formula	case	theory	net Bader charge on Al in the ground state [e]	defect-induced change in the Bader charge on aluminum [e]
α-Al$_{2}$O$_{3}$	technetium at the aluminum position, charge -2, atom: Al with 6 O at 1.91 to 1.96 Å, 2.5 Å from the defect	r2SCAN	2.51	0.00